First-principles data

tetragonal MgAl$_{2}$Te$_{4}$ (I$\bar{4}$, #82), temperature: 300, carriers: electrons, doping: 19 by DFT (r2SCAN) => electron drift mobility along the second-best axis at T = 300 K from AMSET 66 cm²/Vs, ratio of POP to total scattering rate for electrons in the pristine crystal at T = 300 K 94 %, Fröhlich scattering rate for electrons in the pristine material at 300 K 34.9 per ps, electron mobility at n = 10¹⁹ cm⁻³ and 300 K (AMSET) 45 cm²/Vs, electrical conductivity σ calculated with AMSET for 10¹⁹ cm⁻³ electron doping at 300 K 71 S/cm, AMSET power factor at 300 K and optimal electron doping along the most favourable axis 13.4 μW/(cm K²)